First-principles data

Task: estimate the LMBJ result for CuAu-ordered copper indium sulfide in P-4m2.
Answer: theoretical widest band gap in the vicinity of the Fermi level 0.649 eV and theoretical HOMO-LUMO gap 0.649 eV
When CuInS2 (chalcopyrite, I-42d) is measured, the band gap is 1.53 eV.

Task: estimate the r²SCAN+D3(BJ)-ATM result for a neutral Ga vacancy (site 3 of 7) in Ga7NP2As4 in P1 (28-atom host supercell) (remark: doubtful: the cells may differ in a second way, such as a distortion that only some of them made, so their differences needn't come from the stated change).
Answer: theoretical widest band gap in the vicinity of the Fermi level 0.619 eV